DFT results

compound	symmetry	functional	energy below which phonons contribute half of the electrical resistivity at 77 K [meV]
Pd5TlAs	P4/mmm	PBEsol with spin–orbit coupling	11
Ti₃CuO	Cmcm, orthorhombic	r2SCAN meta-GGA	9.3
CoNiSi₄	P4/mmm, tetragonal	r2SCAN meta-GGA	18
Sc4ZrN5	Immm	r2SCAN meta-GGA	25
Sc₅Sb₄Te	I4/m, tetragonal	r2SCAN meta-GGA	16
AlB2-type TaB₂	-	r2SCAN meta-GGA	13
Ni₃PtSi₄	P2₁/m, monoclinic	r2SCAN meta-GGA	15
Sc₃Sb₂Te	P6₃/mmc, hexagonal	PBEsol with spin–orbit coupling	13
Y₃Ir₂In₃	P-62m, hexagonal	r2SCAN meta-GGA	7.7
Pt5HgP	P4/mmm	PBEsol with spin–orbit coupling	9.4
Mo₂Ga₂C	P6₃/mmc, hexagonal	r2SCAN meta-GGA	15
ordered Hf₀.₅Zr₀.₅C	R-3m, rhombohedral	PBEsol with spin–orbit coupling	18
PrPdIn	P-62m, hexagonal	r2SCAN meta-GGA	10
TaW	Fd-3m, cubic	r2SCAN meta-GGA	18
SrCoSi	P4/nmm, tetragonal	r2SCAN meta-GGA	13
L12 ZrIr₃	Pm-3m, cubic	PBEsol with spin–orbit coupling	17
Mn5Si3-type Zr₅Si₃	-	r2SCAN meta-GGA	17
Ca3Mg4In4	Immm	r2SCAN meta-GGA	7.1
Zr₁₀Ge₆C	P-31m, trigonal	r2SCAN meta-GGA	14
TbSnGe	Cmcm, orthorhombic	r2SCAN meta-GGA	11
CrB-type ThCo	-	PBEsol with spin–orbit coupling	9.5
ErNi4B	P6/mmm	r2SCAN meta-GGA	13
HfRh₄Zn₂In	P4/mmm, tetragonal	PBEsol with spin–orbit coupling	13
YCuGe	P6₃/mmc, hexagonal	r2SCAN meta-GGA	13